Relaxed structures from a DFT study of MoH2(cyclo[CCHCHCHCH])Cp adsorbed on Mo/Si-terminated tetragonal MoSi2(110)

They can include metastable forms and reference structures, such as a clean host or a free molecule. Learned potentials proposed many of the starting structures, and made any amorphous part.

A slab (C10H11Mo37Si72), relaxed in rev-vdW-DF2 with the first 54 atoms held:
130
Lattice="13.6297 0 0 -6.8034 11.8102 0 0 0 25" pbc="T T F"
Si 3.422 0.648 6
Si 7.966 0.648 6
Si 12.509 0.648 6
Mo 1.138 1.968 6
Mo 5.681 1.968 6
Mo 10.224 1.968 6
Si -1.147 3.289 6
Si 3.396 3.289 6
Si 7.94 3.289 6
Si 1.154 4.585 6
Si 5.698 4.585 6
Si 10.241 4.585 6
Mo -1.13 5.905 6
Mo 3.413 5.905 6
Mo 7.956 5.905 6
Si -3.415 7.226 6
Si 1.129 7.226 6
Si 5.672 7.226 6
Si -1.113 8.521 6
Si 3.43 8.521 6
Si 7.973 8.521 6
Mo -3.398 9.842 6
Mo 1.145 9.842 6
Mo 5.689 9.842 6
Si -5.683 11.162 6
Si -1.139 11.162 6
Si 3.404 11.162 6
Mo 0 0 8.274
Mo 4.543 0 8.274
Mo 9.086 0 8.274
Si 2.259 1.321 8.274
Si 6.802 1.321 8.274
Si 11.345 1.321 8.274
Si 0.017 2.616 8.274
Si 4.56 2.616 8.274
Si 9.103 2.616 8.274
Mo -2.268 3.937 8.274
Mo 2.275 3.937 8.274
Mo 6.819 3.937 8.274
Si -0.009 5.257 8.274
Si 4.534 5.257 8.274
Si 9.077 5.257 8.274
Si -2.251 6.553 8.274
Si 2.292 6.553 8.274
Si 6.835 6.553 8.274
Mo -4.536 7.873 8.274
Mo 0.008 7.873 8.274
Mo 4.551 7.873 8.274
Si -2.277 9.194 8.274
Si 2.266 9.194 8.274
Si 6.809 9.194 8.274
Si -4.519 10.49 8.274
Si 0.024 10.49 8.274
Si 4.568 10.49 8.274
Mo 1.134 1.971 10.52
Mo 5.683 1.968 10.504
Mo 10.226 1.966 10.509
Mo -1.142 5.912 10.534
Mo 3.409 5.908 10.52
Mo 7.977 5.927 10.537
Si 5.656 7.225 10.55
Si 7.982 8.516 10.548
Mo -3.407 9.813 10.537
Mo 1.148 9.841 10.509
Si 3.425 0.659 10.56
Si 7.961 0.651 10.556
Si 12.506 0.655 10.577
Si -1.142 3.284 10.569
Si 3.395 3.289 10.558
Si 7.939 3.283 10.562
Si 1.151 4.587 10.571
Si 5.69 4.577 10.56
Si 10.243 4.578 10.556
Si -3.418 7.228 10.611
Si 1.135 7.224 10.569
Si -1.107 8.523 10.556
Si 3.422 8.52 10.576
Mo 5.692 9.839 10.563
Si -5.69 11.177 10.55
Si -1.135 11.166 10.562
Si 3.406 11.161 10.564
Mo 9.077 0.005 12.69
Mo 2.286 3.931 12.708
Mo 6.821 3.949 12.7
Mo 11.353 3.934 12.699
Si 6.775 6.478 12.726
Mo 0.006 7.883 12.699
Si -4.484 10.582 12.727
Mo -2.269 11.802 12.7
Si 6.768 1.341 12.834
Si 2.232 1.357 12.832
Si 11.335 1.351 12.82
Si 4.597 2.595 12.809
Si 9.125 2.578 12.828
Si 9.065 5.147 12.808
Si -0.015 5.261 12.847
Si 4.49 5.262 12.831
Si -2.186 6.516 12.847
Mo 4.589 7.865 12.778
Si 2.235 9.188 12.819
Si 6.818 9.19 12.79
Si -2.188 9.261 12.808
Si 0.068 10.49 12.828
Mo -6.778 11.782 12.778
Si 0.038 2.588 12.852
Si 2.328 6.549 12.853
Si 4.487 10.538 12.91
Mo 9.035 7.909 13.154
H 5.136 8.086 14.611
H 6.913 11.194 14.614
Mo 5.724 9.81 14.939
C 7.632 8.719 14.969
C 7.835 7.289 15.087
C -4.658 9.26 15.086
H 7.033 6.554 15.158
H -4.424 10.322 15.158
C 9.216 6.982 15.285
C -3.7 8.218 15.284
H 9.638 6.001 15.498
H -2.64 8.344 15.496
H 10.881 0.433 15.704
H 2.803 9.853 15.729
C 4.453 11.322 16.146
C 3.78 10.062 16.16
C 4.603 9.133 16.876
C 5.69 11.165 16.85
H 13.238 0.129 17.008
H 4.373 8.087 17.058
C 5.778 9.817 17.298
H 6.611 9.378 17.842

A slab (C10H11Mo37Si72), relaxed in rev-vdW-DF2 with the first 54 atoms held:
130
Lattice="13.6297 0 0 -6.8034 11.8102 0 0 0 25" pbc="T T F"
Si 3.422 0.648 6
Si 7.966 0.648 6
Si 12.509 0.648 6
Mo 1.138 1.968 6
Mo 5.681 1.968 6
Mo 10.224 1.968 6
Si -1.147 3.289 6
Si 3.396 3.289 6
Si 7.94 3.289 6
Si 1.154 4.585 6
Si 5.698 4.585 6
Si 10.241 4.585 6
Mo -1.13 5.905 6
Mo 3.413 5.905 6
Mo 7.956 5.905 6
Si -3.415 7.226 6
Si 1.129 7.226 6
Si 5.672 7.226 6
Si -1.113 8.521 6
Si 3.43 8.521 6
Si 7.973 8.521 6
Mo -3.398 9.842 6
Mo 1.145 9.842 6
Mo 5.689 9.842 6
Si -5.683 11.162 6
Si -1.139 11.162 6
Si 3.404 11.162 6
Mo 0 0 8.274
Mo 4.543 0 8.274
Mo 9.086 0 8.274
Si 2.259 1.321 8.274
Si 6.802 1.321 8.274
Si 11.345 1.321 8.274
Si 0.017 2.616 8.274
Si 4.56 2.616 8.274
Si 9.103 2.616 8.274
Mo -2.268 3.937 8.274
Mo 2.275 3.937 8.274
Mo 6.819 3.937 8.274
Si -0.009 5.257 8.274
Si 4.534 5.257 8.274
Si 9.077 5.257 8.274
Si -2.251 6.553 8.274
Si 2.292 6.553 8.274
Si 6.835 6.553 8.274
Mo -4.536 7.873 8.274
Mo 0.008 7.873 8.274
Mo 4.551 7.873 8.274
Si -2.277 9.194 8.274
Si 2.266 9.194 8.274
Si 6.809 9.194 8.274
Si -4.519 10.49 8.274
Si 0.024 10.49 8.274
Si 4.568 10.49 8.274
Mo 1.136 1.973 10.512
Mo 5.671 1.959 10.517
Mo 10.236 1.97 10.501
Si 10.236 4.571 10.545
Mo -1.131 5.915 10.517
Mo 3.41 5.901 10.507
Si -3.424 7.221 10.548
Mo 5.699 9.836 10.519
Si -5.7 11.176 10.524
Si 3.422 0.663 10.567
Si 7.974 0.655 10.557
Si 12.502 0.658 10.563
Si -1.144 3.29 10.557
Si 3.397 3.293 10.571
Si 7.937 3.283 10.555
Si 1.152 4.585 10.571
Si 5.691 4.579 10.56
Mo 7.967 5.929 10.557
Si 1.146 7.218 10.572
Si 5.666 7.22 10.557
Si -1.09 8.517 10.562
Si 3.424 8.522 10.576
Si 7.971 8.515 10.595
Mo -3.408 9.819 10.561
Mo 1.136 9.834 10.553
Si -1.125 11.167 10.608
Si 3.414 11.163 10.559
Mo 0.007 0.005 12.689
Mo 9.124 0.024 12.69
Mo 2.268 3.938 12.715
Mo 6.817 3.936 12.694
Mo 11.351 3.949 12.69
Si -2.23 6.484 12.746
Mo 4.556 7.857 12.699
Si -2.257 9.132 12.736
Si -4.563 10.626 12.707
Si 2.255 1.376 12.829
Si 6.789 1.358 12.82
Si 11.347 1.357 12.838
Si 0.013 2.599 12.824
Si 4.588 2.594 12.838
Si 9.125 2.583 12.813
Si 9.045 5.149 12.803
Si -0.012 5.274 12.846
Si 4.488 5.256 12.832
Si 2.3 6.545 12.834
Si 6.744 6.469 12.835
Mo -0.046 7.863 12.777
Si 6.733 9.235 12.819
Si 4.573 10.487 12.836
Mo -2.25 11.803 12.782
Si 2.277 9.191 12.874
Si 0.167 10.602 12.927
Mo -4.492 7.947 13.122
H -0.589 8.068 14.597
H -2.422 11.138 14.563
C -3.104 8.751 14.881
Mo -1.167 9.812 14.854
C -4.431 9.326 15.007
H -2.535 6.582 15.149
C -3.326 7.331 15.07
H -4.643 10.393 15.093
C 8.229 8.301 15.25
C 8.922 7.058 15.293
H 8.485 6.092 15.534
H 7.173 8.451 15.465
H 1.157 11.752 15.565
H 1.531 9.111 16.006
C 0.452 11.075 16.043
C 0.648 9.684 16.279
H 5.518 0.603 16.478
C -0.831 11.428 16.541
C -0.512 9.182 16.962
C -1.429 10.265 17.116
H -0.662 8.161 17.302
H -2.411 10.216 17.579

A slab (C10H11Mo37Si72), relaxed in rev-vdW-DF2 with the first 54 atoms held:
130
Lattice="13.6297 0 0 -6.8034 11.8102 0 0 0 25" pbc="T T F"
Si 3.422 0.648 6
Si 7.966 0.648 6
Si 12.509 0.648 6
Mo 1.138 1.968 6
Mo 5.681 1.968 6
Mo 10.224 1.968 6
Si -1.147 3.289 6
Si 3.396 3.289 6
Si 7.94 3.289 6
Si 1.154 4.585 6
Si 5.698 4.585 6
Si 10.241 4.585 6
Mo -1.13 5.905 6
Mo 3.413 5.905 6
Mo 7.956 5.905 6
Si -3.415 7.226 6
Si 1.129 7.226 6
Si 5.672 7.226 6
Si -1.113 8.521 6
Si 3.43 8.521 6
Si 7.973 8.521 6
Mo -3.398 9.842 6
Mo 1.145 9.842 6
Mo 5.689 9.842 6
Si -5.683 11.162 6
Si -1.139 11.162 6
Si 3.404 11.162 6
Mo 0 0 8.274
Mo 4.543 0 8.274
Mo 9.086 0 8.274
Si 2.259 1.321 8.274
Si 6.802 1.321 8.274
Si 11.345 1.321 8.274
Si 0.017 2.616 8.274
Si 4.56 2.616 8.274
Si 9.103 2.616 8.274
Mo -2.268 3.937 8.274
Mo 2.275 3.937 8.274
Mo 6.819 3.937 8.274
Si -0.009 5.257 8.274
Si 4.534 5.257 8.274
Si 9.077 5.257 8.274
Si -2.251 6.553 8.274
Si 2.292 6.553 8.274
Si 6.835 6.553 8.274
Mo -4.536 7.873 8.274
Mo 0.008 7.873 8.274
Mo 4.551 7.873 8.274
Si -2.277 9.194 8.274
Si 2.266 9.194 8.274
Si 6.809 9.194 8.274
Si -4.519 10.49 8.274
Si 0.024 10.49 8.274
Si 4.568 10.49 8.274
Mo 1.136 1.964 10.507
Mo 10.221 1.956 10.517
Mo 3.402 5.912 10.519
Mo 7.953 5.916 10.501
Si -3.424 7.215 10.545
Si -1.113 8.512 10.547
Si 3.45 8.513 10.524
Mo -3.389 9.846 10.517
Mo 5.693 9.843 10.512
Si 3.407 0.659 10.572
Si 7.962 0.662 10.608
Si 12.512 0.65 10.571
Mo 5.679 1.957 10.554
Si -1.148 3.28 10.56
Si 3.4 3.284 10.575
Si 7.941 3.3 10.557
Si 1.152 4.577 10.557
Si 5.693 4.594 10.559
Si 10.237 4.579 10.555
Mo -1.115 5.926 10.557
Si 1.125 7.221 10.595
Si 5.683 7.225 10.563
Si 7.973 8.525 10.557
Mo 1.131 9.821 10.561
Si -5.682 11.16 10.571
Si -1.154 11.18 10.562
Si 3.417 11.169 10.567
Mo -2.267 3.936 12.694
Mo 2.259 3.933 12.699
Mo 6.82 3.982 12.69
Mo -4.52 7.87 12.69
Mo 4.551 7.882 12.689
Si -2.347 9.178 12.746
Si 2.406 9.224 12.707
Si -0.04 10.476 12.736
Mo -6.798 11.805 12.715
Mo 9.075 0.005 12.783
Si 2.248 1.323 12.835
Si 11.312 1.334 12.838
Si 0.038 2.576 12.832
Si 9.142 2.624 12.82
Si -0.036 5.136 12.834
Si 4.529 5.26 12.836
Si 9.038 5.26 12.812
Si -2.329 6.471 12.803
Si 2.366 6.507 12.819
Si 6.866 6.572 12.838
Si 6.796 9.182 12.823
Si -4.503 10.496 12.845
Si 4.618 10.514 12.829
Mo -2.243 11.758 12.778
Si 6.829 1.501 12.929
Si 4.552 2.625 12.873
Mo 0.05 7.948 13.122
H 1.781 11.337 14.564
H -1.794 11.389 14.598
C 0.054 9.551 14.881
Mo 0.004 11.759 14.854
C 1.214 8.688 15.007
C -1.066 8.651 15.071
H -2.109 8.962 15.149
H 2.245 9.038 15.093
C 0.81 7.337 15.25
C -0.613 7.317 15.294
H -1.232 6.456 15.534
H 1.468 6.496 15.465
H 7.409 2.906 15.572
H 4.895 1.992 15.97
C 7.136 1.966 16.047
C 5.811 1.485 16.26
H 9.126 1.068 16.528
C 8.042 1.004 16.569
C 5.904 0.227 16.95
C 0.484 11.741 17.131
H -1.735 11.423 17.274
H 0.894 10.852 17.602

A slab (C10H11Mo37Si72), relaxed in rev-vdW-DF2 with the first 54 atoms held:
130
Lattice="13.6297 0 0 -6.8034 11.8102 0 0 0 25" pbc="T T F"
Si 3.422 0.648 6
Si 7.966 0.648 6
Si 12.509 0.648 6
Mo 1.138 1.968 6
Mo 5.681 1.968 6
Mo 10.224 1.968 6
Si -1.147 3.289 6
Si 3.396 3.289 6
Si 7.94 3.289 6
Si 1.154 4.585 6
Si 5.698 4.585 6
Si 10.241 4.585 6
Mo -1.13 5.905 6
Mo 3.413 5.905 6
Mo 7.956 5.905 6
Si -3.415 7.226 6
Si 1.129 7.226 6
Si 5.672 7.226 6
Si -1.113 8.521 6
Si 3.43 8.521 6
Si 7.973 8.521 6
Mo -3.398 9.842 6
Mo 1.145 9.842 6
Mo 5.689 9.842 6
Si -5.683 11.162 6
Si -1.139 11.162 6
Si 3.404 11.162 6
Mo 0 0 8.274
Mo 4.543 0 8.274
Mo 9.086 0 8.274
Si 2.259 1.321 8.274
Si 6.802 1.321 8.274
Si 11.345 1.321 8.274
Si 0.017 2.616 8.274
Si 4.56 2.616 8.274
Si 9.103 2.616 8.274
Mo -2.268 3.937 8.274
Mo 2.275 3.937 8.274
Mo 6.819 3.937 8.274
Si -0.009 5.257 8.274
Si 4.534 5.257 8.274
Si 9.077 5.257 8.274
Si -2.251 6.553 8.274
Si 2.292 6.553 8.274
Si 6.835 6.553 8.274
Mo -4.536 7.873 8.274
Mo 0.008 7.873 8.274
Mo 4.551 7.873 8.274
Si -2.277 9.194 8.274
Si 2.266 9.194 8.274
Si 6.809 9.194 8.274
Si -4.519 10.49 8.274
Si 0.024 10.49 8.274
Si 4.568 10.49 8.274
Mo 1.133 1.971 10.52
Mo 5.702 1.99 10.537
Mo 10.212 1.975 10.534
Si 3.38 3.288 10.549
Si 5.706 4.58 10.548
Mo -1.127 5.904 10.509
Mo 7.946 5.876 10.538
Mo -3.396 9.841 10.504
Mo 1.147 9.839 10.51
Mo 5.685 9.845 10.52
Si 3.415 0.64 10.56
Si 7.967 0.641 10.556
Si 12.505 0.65 10.571
Si -1.141 3.287 10.569
Si 7.937 3.291 10.611
Si 1.146 4.584 10.576
Si 10.247 4.586 10.557
Mo 3.416 5.902 10.562
Si -3.41 7.229 10.562
Si 1.13 7.224 10.563
Si 5.664 7.24 10.55
Si -1.119 8.524 10.556
Si 3.427 8.528 10.577
Si 7.976 8.532 10.56
Si -5.684 11.163 10.558
Si -1.14 11.156 10.562
Si 3.408 11.158 10.568
Mo 4.546 0.013 12.7
Si 4.502 2.541 12.725
Mo -2.27 3.947 12.7
Si 6.869 6.648 12.729
Mo -0.002 7.879 12.69
Mo 9.086 7.866 12.7
Mo -6.793 11.805 12.708
Mo 2.274 11.807 12.699
Si 6.79 1.21 12.809
Si 2.215 1.326 12.83
Si 11.339 1.325 12.847
Si 9.168 2.579 12.848
Mo 2.315 3.928 12.779
Si -0.042 5.253 12.821
Si 4.543 5.253 12.789
Si 9.166 5.325 12.808
Si -2.208 6.554 12.829
Mo 4.575 7.846 12.776
Si -2.311 9.216 12.834
Si 2.258 9.224 12.821
Si 6.782 9.231 12.834
Si -4.482 10.468 12.808
Si 0.046 10.45 12.828
Si 0.053 2.612 12.854
Si 2.215 6.606 12.904
Si 4.589 10.461 12.851
Mo 6.762 3.979 13.155
H 2.874 4.119 14.607
H 4.603 7.255 14.612
Mo 3.43 5.849 14.936
C 5.354 4.785 14.97
C 5.567 3.356 15.09
C 6.691 5.334 15.082
H 4.77 2.615 15.162
H 6.918 6.398 15.155
C 6.951 3.057 15.287
C 7.655 4.298 15.283
H 7.379 2.08 15.501
H 8.714 4.432 15.495
H 1.382 8.035 15.611
H 0.577 5.456 15.825
C 1.932 7.226 16.09
C 1.509 5.868 16.205
C 3.198 7.345 16.738
H 3.794 8.251 16.803
C 2.512 5.155 16.948
H 2.479 4.103 17.216
C 3.552 6.072 17.271
H 4.467 5.839 17.809
